According to DFT-PBEsol, Ba2SO [No. 51] (ordered P2/m structure with 50% unlike-atom pairs) (remark: doubtful: a label or description may not fit the structure that was computed) has an energy relative to the Pnnm order of -6.221 meV/atom.